Simulation summary

Crystal & System & Method & Result \\
\hline
gas-phase abstraction reaction of TiBr4 with SiH3 to give TiBr3 and SiH3Br & - & ωB97X-D3(BJ) & internuclear separation of the reacting Ti–Br bond in the first reactant 2.30 angstrom; MBO of the reacting Ti–Br bond in reactant 1 1.24; Hirshfeld charge q_Ti in reactant 1 0.30 e \\
intermediate complex in the ligand exchange TiBr4 + Al(C2H5)3 → Ti(C2H5)Br3 + Al(C2H5)2Br in the gas phase & in the singlet state, with the new bonds and those yet to be cleaved & ωB97X-D3(BJ) & Ti–Br distance (bond broken in the reaction) 2.71 angstrom; Mayer bond order for the titanium–bromine bond that undergoes cleavage in the reaction 0.55; Al–C distance (bond broken in the reaction) 2.03 angstrom; Mayer bond order for the aluminum–carbon bond that undergoes cleavage in the reaction 0.65; separation of the titanium and carbon atoms between which the reaction forms a bond 2.44 angstrom; Ti-C Mayer bond order (bond formed by the reaction) 0.51 \\
activated complex through which TiBr4 and SiH2Cl2 exchange ligands in the gas phase to form TiHBr3 and SiHBrCl2 & reaction path with spin multiplicity 1 & ωB97X-D3(BJ) & Ti-Br distance (breaking bond) 2.52 angstrom; Mayer bond order of the breaking Ti–Br bond 0.70; Si-H distance (breaking bond) 1.60 angstrom; Mayer bond order of the breaking Si–H bond 0.47; Ti-H distance (forming bond) 1.76 angstrom; Mayer bond order of the forming Ti-H bond 0.45 \\
TiBr4 + SiHCl3 → Ti(SiCl3)Br3 + HBr (silylation, gas phase) & - & ωB97X-D3(BJ) & internuclear separation of the reacting Ti–Br bond in the first reactant 2.30 angstrom; MBO of the reacting Ti–Br bond in reactant 1 1.24; Hirshfeld charge q_Ti in reactant 1 0.30 e; length of the reacting H–Si bond in the second reactant 1.47 angstrom; H–Si Mayer bond order in the second reactant (reacting bond) 0.94 \\
TS for gas-phase protolytic ligand exchange between TiBr4 and (CH3)3CNH2 forming Ti((CH3)3CNH)Br3 with release of HBr & reaction path with spin multiplicity 1 & ωB97X-D3(BJ) & Ti-Br distance (breaking bond) 3.39 angstrom; Mayer bond order of the breaking Ti–Br bond 0.23; H-N distance (breaking bond) 1.39 angstrom; Mayer bond order of the breaking H–N bond 0.27; Ti-N distance (forming bond) 1.92 angstrom; Mayer bond order of the forming Ti-N bond 0.96 \\
the transition state of the gas-phase protolysis TiBr4 + CH3OH → Ti(CH3O)Br3 + HBr & singlet path & ωB97X-D3(BJ) & Ti-Br distance (breaking bond) 2.88 angstrom; Mayer bond order of the breaking Ti–Br bond 0.46; H-O distance (breaking bond) 1.32 angstrom; Mayer bond order of the breaking H–O bond 0.27; Ti-O distance (forming bond) 1.86 angstrom; Mayer bond order of the forming Ti-O bond 0.77 \\
the gas-phase ligand exchange TiBr4 + SiH3N(CH3)2 → Ti(N(CH3)2)Br3 + SiH3Br & - & ωB97X-D3(BJ) & internuclear separation of the reacting Ti–Br bond in the first reactant 2.30 angstrom; MBO of the reacting Ti–Br bond in reactant 1 1.24; Hirshfeld charge q_Ti in reactant 1 0.30 e; length of the reacting Si–N bond in the second reactant 1.72 angstrom; Si–N Mayer bond order in the second reactant (reacting bond) 1.11; Hirshfeld (stockholder) charge of silicon in the second reactant 0.34 e \\
the gas-phase protolysis TiBr4 + CH3OH → Ti(CH3O)Br3 + HBr & - & ωB97X-D3(BJ) & internuclear separation of the reacting Ti–Br bond in the first reactant 2.30 angstrom; MBO of the reacting Ti–Br bond in reactant 1 1.24; Hirshfeld charge q_Ti in reactant 1 0.30 e; length of the reacting H–O bond in the second reactant 0.96 angstrom; H–O Mayer bond order in the second reactant (reacting bond) 0.98 \\